Simulation summary

With HSEsol, we obtain for the (001) surface of BaNi3Ga2 (P-1) (13.9 Å film) (remark: doubtful: it includes the strain energy of another functional's geometry) a surface energy per unit area of 0.84 J/m².

Calculations on the yttrium gallium antimonide Y6GaSb2 (P31m, #157) with optB86b-vdW yield a DOS near EF (about ±0.4 eV) of 1.379 states/eV per atom.

With AM05, we obtain for a neutral Ni-on-Co antisite (NiCo) in molybdenum cobalt nickel silicide MoCoNi2Si5 (I-4m2, #119) (45-atom supercell, elemental reference states) (remark: doubtful: it includes the strain energy of another functional's geometry) a formation energy E_f of 0.33 eV.

With PBEsol, we obtain for an As-for-Ge substitution (AsGe) in iron aluminum germanide FeAl6Ge2 (P31m, #157) (substitution level 1/12) a substitution energy E_sub of -0.25 eV.